Crystal, Symmetry, Method, Remark, Result
AgGaSn, "R3m, no. 160", PET-MAD-S 1.6 (machine-learned potential), without LO-TO splitting, highest zone-center phonon 159 cm⁻¹
alpha-sodium cobalt oxide, -, GGA-PBE, -, electron effective mass 1.12 electron masses